Calculated properties

When TiNi3Cu (P-3m1, no. 164) is calculated with r²SCAN, the formation energy is -0.35 eV per atom.